First-principles data

Si8C3Ge5 [Pm]; r²SCAN; lattice parameter a: 5.973 angstrom; length of lattice vector b: 3.672 angstrom; c lattice constant: 12.59 angstrom; crystal density: 3.753 g/cm3; nearest-neighbor distance averaged over all atoms: 2.115 angstrom; ∠(a, c) of the conventional cell: 90.21 degrees
TiMoVN3 [Imm2, orthorhombic], at a pressure of 3 GPa; r²SCAN; mean atomic volume: 9.4 Å³ per atom